First-principles data

With r2SCAN meta-GGA, we obtain for magnesium tantalum niobium nitride (Mg4Ta3NbN8) [No. 166] a V/N of 10 Å³/atom.